[r2SCAN+rVV10] C38H30Ge2O2Pt (space group P-1, triclinic): Ge-site V_zz = 3.79 ×10²¹ V/m², asymmetry parameter η of the Ge EFG tensor = 0.40, magnitude of C_Q(Ge) = 18.0 MHz, frequency of the uppermost Ge NQR line = 2.96 MHz, O-site V_zz = 3.57 ×10²¹ V/m², asymmetry parameter η of the O EFG tensor = 0.26
[r2SCAN] Au4CuInMg2 (space group R-3m, rhombohedral): Mg-site V_zz = 0.29 ×10²¹ V/m², asymmetry parameter η of the Mg EFG tensor = 0.00, magnitude of C_Q(Mg) = 1.41 MHz, frequency of the uppermost Mg NQR line = 0.422 MHz, Cu-site V_zz = -0.55 ×10²¹ V/m², asymmetry parameter η of the Cu EFG tensor = 0.00
[r2SCAN] Hf2InRh (space group P4/mmm, tetragonal): Hf-site V_zz = 2.32 ×10²¹ V/m², asymmetry parameter η of the Hf EFG tensor = 0.00, magnitude of C_Q(Hf) = 189 MHz, frequency of the uppermost Hf NQR line = 40.6 MHz, Rh-site V_zz = -5.07 ×10²¹ V/m², asymmetry parameter η of the Rh EFG tensor = 0.00
[r2SCAN] Al2MgO6Te (space group C2/c, monoclinic): Mg-site V_zz = 1.42 ×10²¹ V/m², asymmetry parameter η of the Mg EFG tensor = 0.58, magnitude of C_Q(Mg) = 6.84 MHz, frequency of the uppermost Mg NQR line = 1.94 MHz, Al-site V_zz = 1.79 ×10²¹ V/m², asymmetry parameter η of the Al EFG tensor = 0.95
[r2SCAN+rVV10] La5OSeSn2 (space group P4/mmm, tetragonal): Se-site V_zz = -11.9 ×10²¹ V/m², asymmetry parameter η of the Se EFG tensor = 0.00
[r2SCAN] Sc4Ir2Si (space group R-3m): Si-site V_zz = -0.51 ×10²¹ V/m², asymmetry parameter η of the Si EFG tensor = 0.00
[r2SCAN+U] BaCo2(PO4)2·H2O (space group C2): Ba-site V_zz = 5.02 ×10²¹ V/m², asymmetry parameter η of the Ba EFG tensor = 0.79, magnitude of C_Q(Ba) = 28.7 MHz, frequency of the uppermost Ba NQR line = 15.7 MHz, Co-site V_zz = -8.06 ×10²¹ V/m², asymmetry parameter η of the Co EFG tensor = 0.26
[r2SCAN] Ag3PtSn4Sr2 (space group P-4m2, tetragonal): Sr-site V_zz = -0.75 ×10²¹ V/m², asymmetry parameter η of the Sr EFG tensor = 0.73, magnitude of C_Q(Sr) = 5.50 MHz, frequency of the uppermost Sr NQR line = 0.876 MHz